First-principles data

| Compound | Space group | Case | Method | Frequency of the lowest Γ-point optical mode (negative values denote imaginary frequencies) [cm^-1] |
|---|---|---|---|---|
| tetragonal indium bismuthide (InBi) | P4/nmm | - | DFT (PBEsol) | 40.15 |
| cubic ordered Cd₀.₅Zn₀.₅Rh | Fm3̄m | - | HISS | 172.3 |
| γ-gallium selenide | - | +3% shear strain between [11-20] and [1-100] | PET-OMAD-S+D3(BJ) (machine-learned potential) | 49.51 |
| Z phase (NbCrN) | - | -1% uniaxial strain along [001] | r2SCAN meta-GGA | 142.7 |